First-principles data

[DFT-LDA] SnPbGe2 (space group R3m, No. 160), (11-20) face, thickness t = 4.5 Å: surface formation energy = 0.70 J/m²